With DFT-r2SCAN, we obtain for monoclinic AgCl6Li5 (C2/m, No. 12) a distance to the next valence band of 0.16 eV.